Computed values

Formula  System  Functional  Shortest bond length from Ru to hydroxide [Å]  Longest bond length from Ru to hydroxide [Å]  Shortest bond length from Ru to water [Å]  Longest bond length from Ru to water [Å]
[Ru(OH)$_{3}$(H$_{2}$O)$_{3}$] in aqueous solution  six-coordinate octahedral, total spin 1/2  B3LYP-D4/C-PCM with no outer waters  1.953  2.038  2.167  2.194